HSE06 run on Li2SrSe2 in P-3m1, neutral Sr interstitial, 30-atom cell, from the pure elements (remark: doubtful: it includes the strain energy of another functional's geometry) finished: formation energy = 3.2 eV
r2SCAN run on orthorhombic GeS2 in No. 43, substitutional tin on the germanium site (site 1 of 2), 1 in 12 (remark: doubtful: it relaxed to a cell whose proportions differ from the given one's by over 8%) finished: substitution energy = 0.0 eV